DFT results

When the reaction O-HfBr3* + H → O-HfBr2* + HBr (ligand's removal by a hydrogen atom; following O-H* + HfBr4 → O-HfBr3* + HBr; the grafted Hf is bonded to one O and one OH of the surface) on hydroxylated α-cristobalite SiO₂(101) with 4.9 single silanols per nm² (1.63 nm² cell) is calculated with rev-vdW-DF2//r2SCAN+rVV10 (remark: not checked against measurements), the reactant adsorption energy (negative if bound) is -0.10 eV, the net reaction energy including product desorption, from separated reactants to separated products is 0.55 eV, the reaction energy excluding product desorption (separated reactants to adsorbed products) is 0.21 eV and the desorption energy E_des (gaseous product) is 0.34 eV.

We ran r2SCAN+rVV10 on Si(100)-(2×1), with one H on each dimer atom, after replacing 6.8 H per nm² by Br (1.18 nm² cell) (remark: from a provisional projection) and found that its initial mean ICOHP of intact Si–Si backbonds, surface Si later bonded to 1 added Br is -5.35 eV and its back-bond strength as mean ICOHP after modification, intact Si–Si bonds of surface Si bonded to 1 added Br is -5.28 eV.

When (1-ethyl-1,4-cyclohexadiene)(ethylbenzene)ruthenium adsorbed on a full inhibitor layer of butylphosphonic acid (bound by BuPO3H2 → PC4H10O3* + ½ H2; 5.6 per nm²) on pristine TiN(100) (1.78 nm² cell, gas at 10 Pa) is calculated with transition-state theory on r2SCAN+rVV10 (remark: not checked against measurements; its electronic state is in doubt; with estimated vibrations), the log10 of the equilibrium site occupancy (fraction of sites) by the intact molecule at 250 °C, neglecting reactions is -11.1.

When the gas-phase dissociative ionization e⁻ + ZnMe2(py) → ZnMe2⁺ + pyridine + 2 e⁻ (py: pyridine) is calculated with ωB97M-V//ωB97X-D3(BJ) (remark: not checked against measurements), the thermochemical threshold at 0 K is 9.41 eV.

We ran PBEsol at r2SCAN's lattice on the complex formed by H in an interstitial position and a Sr substitutional on Hf in m-hafnium dioxide (charge -1, C1 symmetry, local vibrational mode: the 2nd highest of 2, a bend or wag of H across its bond to O) and found that its harmonic wavenumber ν̃ is 854 cm⁻¹.

We ran ωB97M-V//ωB97X-D3(BJ) on gaseous Pd(hfac)2 (name: bis(hexafluoroacetylacetonato)palladium) and found that its O 2p character of the orbital vacated on vertical ionization is 40 %, its C 2p character of the orbital vacated on vertical ionization is 38 %, its Pd 4d character of the orbital vacated on vertical ionization is 20 % and its root-mean-square radius of the orbital emptied on vertical ionisation is 2.4 Å.

When wurtzite-type AlN doped with hafnium on 2.08% of the cation sites and carbon on 2.08% of the anion sites (stress-free, one quasi-random Al47HfCN47 cell, single domain) is calculated with hybrid DFT (HSE06) (remark: not checked against measurements), the stiffness tensor element c11 is 399 GPa, the stiffness tensor element c12 is 144 GPa, the stiffness tensor element c13 is 110 GPa, the stiffness tensor element c33 is 366 GPa and the stiffness tensor element c44 is 123 GPa.

We ran optB88-vdW//rev-vdW-DF2 on the reaction Ru(Me-amd)2(CO)2* + H* → Ru(Me-amd)(CO)2* + HMe-amd* on Ru(0001) (HMe-amd: N,N'-dimethylacetamidine, Me-amd: N,N'-dimethylacetamidinate) (remark: this method puts whole depositions too far uphill) and found that its reaction energy at infinite separation of the adsorbed species is -1.34 eV.

We ran DFT (r2SCAN) on an O atom (bonded to 1 In, 1 Ga and 1 Zn at 1.80 to 2.07 Å) in InGaZnO₄ in the amorphous phase (defect-free, quenched sample 8) (remark: such values missed their lab check; a learned potential made the glass) and found that its ¹⁷O quadrupole coupling C_Q (eQV_zz/h) is 5.46 MHz and its EFG asymmetry parameter η is 0.08.

When the intermediate in the aqueous oxidation of the Si-Si bond of SiF-Si under the dimer of a nine-atom cage cut from Si(100) and capped with H (a cluster model of silicon) by H2O2 (3 further explicit waters, etchant at 1 mol/L, multistep oxidation; at this point: adduct) is calculated with B3LYP-D4/C-PCM, the silicon–silicon separation along the bond to the leaving group is 2.442 Å, the Si–O distance to the incoming group is 1.777 Å and the ∠(new bond, bond to LG) is 81 degrees.

We ran transition-state theory on ωB97M(2)//PBE0-D3(BJ) on the gas-phase reaction ZnHI → Zn + HI (remark: not checked against measurements) and found that its log10 of the high-pressure-limit rate constant in s⁻¹ at 200 °C is -16.7, its log10 of the high-pressure-limit rate constant in s⁻¹ at 300 °C is -11.3 and its log10 of the high-pressure-limit rate constant in s⁻¹ at 400 °C is -7.5.

We ran RPBE//rev-vdW-DF2 on the reaction CH3CH2CH2* → CH3CH2CH* + H* on Rh(111) and found that its reaction barrier measured from the adsorbed reactant is 0.24 eV.

We ran RPBE//rev-vdW-DF2 on the surface reaction W(cyclo[CCHCHCHCH])_ads → W_ads + cyclo[CCHCHCHCH]_ads on W(110) (remark: this method puts whole depositions too far uphill) and found that its reaction energy at infinite separation of the adsorbed species is -0.01 eV.

We ran DFT (r2SCAN) on a Zn atom (bonded to 5 O; 2.50 Å from the defect) at interstitial H (charge -1; as a hydroxyl; nearest metals Zn at 2.4 Å, Zn at 2.5 Å, Zn at 2.5 Å, Zn at 2.5 Å and Zn at 2.6 Å) in amorphous ternary oxide containing indium and zinc in a mole ratio of 1 to 5 (remark: not checked against measurements; a learned potential made the glass; it may ionize in a larger cell; metals trap two of the electrons, and in HSE06 such forms are almost never as stable as charge +1; without the cell's charged background, about 0.2 eV higher per unit of positive charge; with the core hole its sign may differ) and found that its initial-state zinc 1s core-electron binding energy minus its mean value in the film without defects is 0.35 eV and its defect-induced initial-state shift in the Zn 1s binding energy of the same atom is 0.27 eV.

We ran rev-vdW-DF2 on a substitutional tin impurity on a host site 4.0 Å below the stepped (321) face of molybdenum (remark: this method missed its lab check on pure metals) and found that its impurity formation energy E_form for Sn in place of Mo, relative to the elemental solids α-Sn and Mo is 0.72 eV.

We ran hybrid DFT (HSE06) on wurtzite GaN with Li on 8.33% of the cation sites and P on 8.33% of the cation sites (stress-free, one quasi-random Ga40Li4P4N48 cell) (remark: not checked against measurements) and found that its c-axis longitudinal speed of sound under open-circuit conditions is 7.48 km s⁻¹.

When the Rh(CH₂CHCH)* → Rh* + CH₂CHCH* step on aluminum/rhodium-terminated RhAl(110) is calculated with harmonic transition-state theory on optB88-vdW//rev-vdW-DF2 (remark: the same calculation in rev-vdW-DF2 missed its lab check on barriers), the log10(k_f/s⁻¹) at 200 °C is 4.3, the log10(k_f/s⁻¹) at 300 °C is 5.9, the log10(k_f/s⁻¹) at 400 °C is 7.0 and the log10 of the reverse rate coefficient in s⁻¹ per surface site at 300 °C, for unit coverages of the reacting species is 11.1.

When (Ca, Ti)-codoped w-Al₀.₇₅Sc₀.₂₅N with Ca on 8.33% and Ti on 8.33% of cation sites (stress-free, one quasi-random Al28Sc12Ti4Ca4N48 cell) is calculated with r2SCAN+rVV10, the effective number of nearest neighbors of Ca is 4.1, the mean bond distance of Ca to its bonded neighbours is 2.269 Å, the effective number of nearest neighbors of N is 3.6 and the mean bond distance of N to its bonded neighbours is 1.946 Å.

When a Ga atom (bonded to 5 O; 2.63 Å from the defect) at an O vacancy (charge +2; the missing O was bonded to 1 In and 2 Ga; nearest metals In at 2.1 Å, Ga at 2.3 Å, Ga at 2.5 Å, Ga at 2.6 Å and Ga at 3.5 Å) in amorphous In-Ga-Zn oxide (In:Ga:Zn = 2:3:1) is calculated with DFT (r2SCAN) (remark: such values missed their lab check; a learned potential made the glass; the sign means little, as η is near 1), the NQCC C_Q for Ga-71 is 6.1 MHz and the EFG asymmetry parameter η is 1.

When gaseous InCl(NMe2)2⁻ (doublet, anion of: chlorobis(dimethylamido)indium) is calculated with ωB97X-D3(BJ), the minimum Hirshfeld spin population on a single dimethylamido ligand is 0.11 and the highest dimethylamido-group spin population (Hirshfeld) is 0.14.

When gaseous GeCl2(CO) (name: carbonyldichlorogermanium) is calculated with ωB97M-V//ωB97X-D3(BJ), the Cl 3p character of the orbital vacated on vertical ionization is 52 %, the Ge 4s character of the orbital vacated on vertical ionization is 26 %, the Ge 4p character of the orbital vacated on vertical ionization is 19 % and the root-mean-square radius of the orbital emptied on vertical ionisation is 2.0 Å.

We ran rev-vdW-DF2//r2SCAN+rVV10 on an inhibitor layer of benzotriazole (bound by benzotriazole → C6H4N3* + ½ H2) on clean Cu(111) surface (1.48 nm² cell) (remark: r2SCAN+rVV10 missed its lab check on layers' densities and losses) and found that its ΔE per molecule added, θ = 0 → 0.7 nm⁻² is -0.71 eV, its ΔE per molecule added, θ = 0.7 → 1.3 nm⁻² is -0.90 eV, its ΔE per molecule added, θ = 1.3 → 2 nm⁻² is -0.98 eV, its ΔE per molecule added, θ = 2 → 2.7 nm⁻² is -0.92 eV, its ΔE per molecule added, θ = 2.7 → 3.4 nm⁻² is -1.03 eV and its ΔE per molecule added, θ = 3.4 → 4 nm⁻² is -1.15 eV.

When an O atom (bonded to 3 In and 1 Zn at 2.05 to 2.40 Å) in amorphous In-Ga-Zn-O (In:Ga:Zn = 3:1:2) (defect-free, quenched sample 2) is calculated with r2SCAN with semicore states (remark: such values missed their lab check; a learned potential made the glass), the ¹⁷O quadrupole coupling C_Q (eQV_zz/h) is 4.19 MHz.

When vacant O site in amorphous In–Ga–Zn oxide (In:Ga:Zn = 2:1:3) (162-atom sample no. 1, Fermi level at the conduction band minimum, against ½O2) is calculated with DFT (r2SCAN) (remark: a learned potential made the glass; not checked against measurements; the neutral vacancy may ionise in a larger cell), the E_f at the most stable site (q = 0) is 2.39 eV.

We ran DFT (LDA) on rutile TiO2 ((110) film at +2% biaxial strain, space group Ima2, the ideal rutile cell's axes a ≤ b, single domain at 0 K and fixed strain) (remark: the same calculation in r2SCAN+rVV10 missed its lab check; functionals disagree on how polar it is; the cell is polar, so this may be a frozen ferroelectric's response; undoped rutile TiO2 comes out much too soft) and found that its smallest principal component of the static permittivity tensor is 114, its principal static dielectric constant ε_2 (ε_1 ≤ ε_2 ≤ ε_3) is 172 and its largest principal component of the total (electronic + ionic) static dielectric tensor is 2340.

We ran ωB97X-D3(BJ) on gaseous TaF (name: tantalum monofluoride) and found that its Ta–F interatomic distance is 1.824 Å.

We ran B2GP-PLYP-D3(BJ)//ωB97X-D3(BJ) on the gas-phase dissociative ionization e⁻ + AlF(OH)2 → Al(OH)2⁺ + F + 2 e⁻ (remark: not checked against measurements; a structure keeps a stray imaginary mode) and found that its thermochemical threshold at 0 K is 13.94 eV.

When gaseous MoH2Cl4 (name: tetrachlorodihydridomolybdenum) is calculated with B2GP-PLYP-D3(BJ)//ωB97X-D3(BJ) (remark: not checked against measurements; the neutral has a lower form), the IP_vert is 10.05 eV, the adiabatic IE to a weakly bound cationic complex of fragments is 7.10 eV, the vertical electron affinity (VEA) is 3.23 eV and the EA_ad (rearranged anion structure) is 3.79 eV.

We ran HSE06-D3//r2SCAN+rVV10 on NH adsorbate on non-crystalline Al₂O₃ with an areal density of 7.2 OH groups per nm² (coverage 0.90 per nm², reacted: NH2 (with H from the surface, on O)) (remark: not checked against measurements; one small patch, and a learned potential made the glass; the surface is metastable, as it has a lower form; other products may be lower) and found that its reactive chemisorption energy, gas-phase reference (negative = exothermic) is -2.20 eV.

When substitutional Ar (Ar_Cu) in the off-centre configuration in copper dialuminide (space group I4/mcm) is calculated with r2SCAN + defect scattering theory (remark: not checked against measurements; a host atom left its site as it relaxed), the orientationally averaged specific residual resistivity (dilute limit) is 14.1 μΩ cm per at.%, the specific residual resistivity along the a axis (dilute limit) is 14.8 μΩ cm per at.% and the specific residual resistivity along the c axis (dilute limit) is 12.7 μΩ cm per at.%.

When wurtzite Al0.75Sc0.25N with La on 8.33% of the cation sites ((0001) film at 0% biaxial strain, one quasi-random Al32Sc12La4N48 cell, single domain) is calculated with r2SCAN+rVV10 (remark: this method missed its lab check), the effective thin-film piezoelectric coefficient d33,f (substrate-clamped, along the surface normal) is 9.66 pm/V.

We ran r2SCAN-D4//ωB97X-D3(BJ) on the gas-phase dissociative electron attachment e⁻ + RuF2 → RuF⁻ + F (remark: not checked against measurements) and found that its thermochemical threshold at 0 K is 3.99 eV.